DFT results

1. MgSnP2 [I-42d], metal: Mg: r2SCAN reduction limit V_red (vs. Mg) 0.62 V, specific capacity for the first step of reduction by magnesium 523 mAh/g, oxidation potential vs. Mg metal 0.66 V, Qox (first step, Mg extraction) 131 mAh/g